Calculated properties

Calculations on the etch step (*O)ZrF3 + H2O(g) → *OH + ZrF3(OH)(g) (H2O breaking the last Zr-O back bond; once the site has reacted with 2 HF; Zr in place of the reacting Si atom; the site also has a dative bond to *OH) on hydroxylated α-cristobalite SiO₂(101) (4.9 OH/nm², single silanols) (1.63 nm² surface cell) with r2SCAN+rVV10 yield a change in the cell's outward dipole (after the step, with any gaseous product gone, from the surface before the step) of 0.75 e Å.